Computed values

Task: estimate the r2SCAN meta-GGA result for RaMnO3 (P63/mmc) (temperature: 300).
Answer: share of the heat-carrying phonons' scattering that is by four-phonon collisions at 300 K by the Boltzmann equation in r2SCAN 14.5 % and free path beyond which half of the heat is carried at 300 K by the Boltzmann equation in r2SCAN 42.9 nm

Q: What does r2SCAN meta-GGA give for Ge3N4 (I-43d) (temperature: 300)?
A: The share of the heat-carrying phonons' scattering that is by four-phonon collisions at 300 K by the Boltzmann equation in r2SCAN is 3.2 %.